First-principles data

formula  system  functional  remark  result
N_O near the a-Al₂O₃/a-InGa₃Zn₂O₈ interface  0.7 Å into the amorphous Al2O3 from interface 1, at a site bonded to 3 Al, Fermi level at the VBM of amorphous InGa3Zn2O8, against N2 molecules and O2 molecules  hybrid DFT (HSE06)  one site in one model; includes a wider rearrangement of the stack; not checked against measurements  formation energy (q = +2) 2.18 eV
CH₂OH adsorbed on Mo(321) with a precoverage of 9.0 CO nm⁻²  slab cell with a surface area of 1.11 nm²  optB88-vdW//rev-vdW-DF2  the same calculation in rev-vdW-DF2 missed its lab check on clean surfaces; the layer rearranges into a higher form than its reference, and a lower one may exist; the layer has a lower arrangement that the search missed; the search may have missed a lower arrangement of the layer  formation energy relative to CH₄(g), H₂O(g) and H₂(g) 0.71 eV; E_ads − E_ads(clean surface), positive if weaker 0.43 eV
Al vacancy near the interface of SiO₂ deposited on the polar faces of Al₀.₂₅Ga₀.₇₅N  3.1 Å into the Al0.25Ga0.75N from interface 1, the metal face, (0001), of Al0.25Ga0.75N against SiO2, at a site bonded to 4 N, Fermi level at the VBM of Al0.25Ga0.75N, against fcc Al  DFT (r2SCAN)  one site in one model; includes a wider rearrangement of the stack; not converged with the cell's size; not checked against measurements  formation energy (q = -3) 12.61 eV
CH3C(CH2)NCCH3 adsorbed on Co/Si-terminated CoSi2(110)  -  r²SCAN+rVV10//rev-vdW-DF2  the same calculation in rev-vdW-DF2 missed its lab check; the surface itself rearranges  formation energy relative to CH₄(g), NH₃(g) and H₂(g) 4.64 eV
La on Si's site near the interface of amorphous La2O3 on amorphous SiO2  6.1 Å into the amorphous SiO2 from interface 1, at a site bonded to 4 O, Fermi level at the VBM of amorphous La2O3, against double hcp La and Si  DFT (r2SCAN)  one site in one model; not checked against measurements  formation energy (q = -1) 1.69 eV
an O vacancy near the interface of GeO2 on Ge(110)  0.3 Å into the amorphous GeO2 from interface 1, at a site bonded to 2 Ge, Fermi level at the VBM of Ge, against O2 molecules  DFT (r2SCAN)  one site in one model; the carrier is trapped on other atoms nearby; not checked against measurements  formation energy (q = -1) 4.55 eV
Ga_i near the amorphous SiO₂/amorphous InGaZnO₄ interface, model 2  2.3 Å into the amorphous SiO2 from interface 2, bonded to 5 O at charge +3, bonded to 1 O at charge +1, Fermi level at the VBM of amorphous InGaZnO4, against α-Ga  hybrid DFT (HSE06)  one site in one model; a hybrid's energy for a metal is a doubtful reference; not checked against measurements  formation energy (q = +1) -2.18 eV
Ir(CH3NC(CH3)NCH2)(CO)2 adsorbed on Ir(111) precovered with 6.2 CN per nm²  1.61 nm² cell  rev-vdW-DF2  this method missed its lab check on clean surfaces; the layer rearranges into a higher form than its reference, and a lower one may exist; the search may have missed a lower arrangement of the layer  energy of formation from Ir(s), CH₄(g), NH₃(g), H₂O(g) and H₂(g) 6.56 eV
chlorine interstitial (Cl_i) in amorphous Ga-Zn oxide with Ga:Zn = 5:1  site where it relaxes to chloride at q = -1, with a Cl–Zn bond of 2.35 Å and a Cl–Ga bond of 2.52 Å, Fermi level at the CBM, referenced to ½Cl₂  HSE06 (relaxed in HSE06)  a learned potential made the glass; not checked against measurements; one site in one model; includes a lasting rearrangement of the glass  defect formation energy, q = -1 -0.97 eV
V_Si near the SiO₂/Si₀.₇₅Ge₀.₂₅(110) interface (Si₀.₇₅Ge₀.₂₅ pseudomorphic to Si)  8.5 Å inside Si₀.₇₅Ge₀.₂₅ measured from interface 2, 1 Ge + 3 Si first neighbours, Fermi energy at the top of the Si₀.₇₅Ge₀.₂₅ valence band, μ_Si referenced to Si  DFT (r2SCAN)  one site in one model; a nearby site is lower; a lower state of another sort isn't counted; not checked against measurements  formation energy (q = +1) 3.87 eV; formation energy (q = 0) 3.52 eV; formation energy (q = -2) 4.49 eV
Cl at an interstitial site in amorphous In-Ga-Zn oxide (In:Ga:Zn = 1:1:2 at. ratio)  site where it relaxes to chloride at q = -1, with Cl–Zn bonds of 2.34 and 2.38 Å, Fermi level at the CBM, referenced to ½Cl₂  DFT (r2SCAN)  a learned potential made the glass; not checked against measurements; one site in one model  defect formation energy, q = -1 -1.76 eV
V_O near the interface of amorphous Al₂O₃ deposited on monolayer MoS₂  depth 3.8 Å in a-Al₂O₃ from interface 2, 3-fold Al-coordinated site, EF = EV(1L-MoS₂), O₂ molecule as reference  HISS  one site in one model; not checked against measurements  formation energy (q = 0) 6.94 eV
Ga vacancy near the SiO₂/GaN(11̄00) interface  3.4 Å into the GaN from interface 2, at a site bonded to 4 N, Fermi level at the VBM of GaN, against α-Ga  HISS  one site in one model; the defect moves or rebonds away from this site; not converged with the cell's size; a hybrid's energy for a metal is a doubtful reference; not checked against measurements  formation energy (q = +4) 4.26 eV
HCO adsorbed on Rh(211) precovered with 1.7 hfac per nm²  1.78 nm² cell, hfac: hexafluoroacetylacetonate  RPBE//rev-vdW-DF2  the same calculation in rev-vdW-DF2 missed its lab check on clean surfaces; the layer has a lower arrangement that the search missed; the search may have missed a lower arrangement of the layer  formation energy relative to CH₄(g), H₂O(g) and H₂(g) 1.52 eV
Ru(CO) adsorbed on Al-terminated RuAl(100) precovered with 16.7 O per nm²  1.07 nm² cell  optB88-vdW//rev-vdW-DF2  the same calculation in rev-vdW-DF2 missed its lab check on clean surfaces; the surface itself rearranges; the layer rearranges into a lower form than its reference; the layer has a lower arrangement that the search missed  formation energy (reference phases: Ru(s), CH₄(g), H₂O(g), H₂(g)) 2.95 eV
O at an interstitial site in amorphous In-Ga-Zn oxide (In:Ga:Zn = 4:1:1 at. ratio)  site hosting a peroxide (O–O) dimer at q = 0, O neighbours In at 2.15, 2.37 Å and O neighbours In at 2.15, 2.28, 2.38 Å, n-type limit with EF at the CBM, O chemical potential from ½O₂  DD-PBE0  a learned potential made the glass; not checked against measurements, and a related check on crystals missed; one site in one model; includes a lasting rearrangement of the glass  defect formation energy, q = -2 -1.43 eV